## K1 Li1 Mo4 Nd2 O16 (C2/c, No. 15)
r2SCAN results
electron density-of-states effective mass: 11 mₑ
N<sub>C</sub> (300 K): 9.6e+20 per cm³
gap to the next-higher conduction band: 0.00 eV
effective mass of holes: 4.2 mₑ
hole DOS mass m<sub>dh</sub>: 4.5 mₑ
effective density of states at the valence band edge at 300 K: 2.4e+20 per cm³

## CsCaAsS4 (P21/m)
r2SCAN+rVV10 shifted to the HSE06 gap results
n at 589 nm along the indicatrix axis 38° from the crystallographic c axis: 2.14
n<sub>b</sub>(589 nm): 2.19
refractive index n at 19° from [100] (λ = 589 nm): 2.22

## olivine-type NaErGeO<sub>4</sub>
r2SCAN results
modulus of elasticity in shear: 52.1 GPa
elastic modulus (E): 133 GPa
Poisson's ratio σ: 0.28
mass per unit volume: 5.74 g/cc
bulk modulus B: 101 GPa
elastic anisotropy index Aᵁ: 0.03

## La1 Mo1 O4 (I4<sub>1</sub>/a, No. 88)
r2SCAN+U results
CBM effective mass: 3.30 mₑ

## Fr3 H8 Rb5 (R-3m, No. 166)
r2SCAN+rVV10 results
electron density-of-states effective mass: 0.50 mₑ
N<sub>C</sub> (300 K): 8.7e+18 per cm³
gap to the next-higher conduction band: 0.23 eV
effective mass of holes: 0.82 mₑ
hole DOS mass m<sub>dh</sub>: 0.77 mₑ
effective density of states at the valence band edge at 300 K: 1.7e+19 per cm³

## C<sub>18</sub>H<sub>28</sub>N<sub>2</sub>Si<sub>2</sub> (P-1, No. 2)
r2SCAN+rVV10 results
formation energy relative to the convex hull: 158 meV/atom
cohesive energy (E<sub>coh</sub>): 4.59 eV atom⁻¹
mass per unit volume: 1.21 g/cc

## Ag2 Cl2 Hg1 Se1 (Cmc2<sub>1</sub>, No. 36)
r2SCAN+rVV10 results
calculated energy gap: 1.42 eV

## Ag2 Sc3 Sn4 (C2/m, No. 12), 119Sn Mössbauer parameters
r2SCAN results
average Mössbauer isomer shift (IS) referenced to CaSnO<sub>3</sub> or SnO<sub>2</sub>: 2.01 mm/s